We ran DFT (LDA) on antiparallel bilayer PtSe2 halfway between the AbC AcB and AbC BaC stackings (P⊥ = 1 GPa, sites bottom → top, anions uppercase) (remark: not checked against measurements) and found that its total energy (enthalpy) minus that of the AbC AcB stacking is 47.16 meV per unit cell and its interlayer gap Δz between the interfacial atomic planes is 2.692 Å.
We ran r²SCAN+rVV10 on an antiparallel bilayer of HfS2 with its upper layer shifted 1/6 of the cell's long diagonal from AbC CbA stacking (under a vertical pressure of 2 GPa, sites lettered from the bottom, anions in capitals, AbC AcB is at 1/3) (remark: not checked against measurements) and found that its total energy (enthalpy) minus that of the AbC AcB stacking is 73.52 meV per unit cell, its interlayer gap Δz between the interfacial atomic planes is 3.110 Å and its electrostatic potential step Δφ across the slab (vacuum above minus below) is 12.2 mV.
When 2L SnS2 (antiparallel, AbC CbA) (P⊥ = 2 GPa, sites bottom → top, anions uppercase) is calculated with r²SCAN+rVV10 (remark: not checked against measurements), the total energy (enthalpy) minus that of the AbC AcB stacking is 172.70 meV per unit cell and the interlayer gap Δz between the interfacial atomic planes is 3.464 Å.
When antiparallel bilayer ZrSe2 halfway between the AbC AcB and AbC BaC stackings (P⊥ = 1 GPa, sites bottom → top, anions uppercase) is calculated with HSE06-D3(BJ) on r²SCAN+rVV10 geometries (remark: not checked against measurements; sensitive to the layer spacing, which this method didn't relax), the total energy (enthalpy) minus that of the AbC AcB stacking is 27.34 meV per unit cell.